Simulation summary

r²SCAN predicts that 3C-silicon carbide (space group #216) (remark: doubtful: it includes the strain energy of another functional's geometry) has a structural energy difference relative to the P63mc form of 0.22 meV atom⁻¹.